Simulation summary

compound & space group & theory & result \\
\hline
Ni2Li9O4F5 & Immm & r2SCAN+rVV10 & net moment 0.00 μB per atom \\
zircon-type VHoO4 & - & PET-OMat corrected by r2SCAN, by classical dynamics at 300 K & linear thermal expansion at 300 K in dynamics under a potential corrected by DFT 6.1 10⁻⁶/K \\
RbSb2O3Br & Fmm2 & r2SCAN meta-GGA & energy of formation -1.56 eV per atom \\
Ta2Hf3Fe2O13 & Cm & DFT (PBE) & energy of formation -2.69 eV per atom \\
AuRbO & I4/mmm & r2SCAN+rVV10 & volume 23.3 Å³ per atom \\
LiSrP & P-6m2 & r2SCAN+rVV10 & volume 22.3 Å³ per atom \\
KAuH2 & I4/mcm & PBEsol, on the structure from r2SCAN+rVV10, of the electrons alone & refractive index in PBEsol 2.454; birefringence in PBEsol 0.266 \\
LiSc2Rh5B2 & P4/mmm & r2SCAN meta-GGA & net moment 0.00 μB per atom \\
δ-AlK3F6 & - & r2SCAN meta-GGA & density 2.75 g/cm³; energy above competing phases 18 meV/atom; cohesive energy 4.56 eV/atom \\
Nb2AsN & P63/mmc & DFT (PBE) & density 8.00 g/cm³; energy above competing phases 161 meV/atom; cohesive energy 6.31 eV/atom; states at Fermi level 0.54 per eV per atom \\
Na4Cs2Te3 & I4/mmm & r2SCAN meta-GGA & volume 37.8 Å³ per atom \\
KRbSe & F-43m & r2SCAN+rVV10 & energy of formation -1.27 eV per atom \\
ZnAu2Cs2As2 & C2/m & HSE06 hybrid DFT & calculated least direct gap 2.52 eV \\
KV2O5 & Cmme & the learned potential PET-OMATPES, at its own relaxed structure and not DFT's & volume in a learned potential, at its own relaxed structure 16.62 Å³ per atom; formation energy in a learned potential, at its own relaxed structures -2.505 eV per atom; energy above rivals in a learned potential, at its own relaxed structures 41 meV per atom \\
12R-CrBaO3 & - & r2SCAN meta-GGA & density 6.19 g/cm³; cohesive energy 5.45 eV/atom; states at Fermi level 0.31 per eV per atom \\
Gd2NH3 & P-3m1 & r2SCAN meta-GGA & net moment 2.33 μB per atom \\